First-principles data

crystal & symmetry & method & average interband contribution to Im(ε) in the 800–2500 nm range \\
\hline
orthorhombic TaIr2Si & Cmcm & r²SCAN & 20 \\